DFT results

Compound; Space group; Theory; Remark; Result
Sr3SiO; Pnma, orthorhombic; r²SCAN+rVV10; -; "density 4.02 g/cm³; energy above competing phases -24 meV/atom; cohesive energy 4.23 eV/atom"
TiGeSi (010) surface; Cmcm, orthorhombic; r2SCAN; -; surface energy 1.5 J/m²
Pd4AgTl3; P4/mmm, tetragonal; r2SCAN; -; energy of formation -0.1 eV per atom
FeSc2AlO6; R3, rhombohedral; HSE06; the magnetic order is undecided; net moment 0.5 μB per atom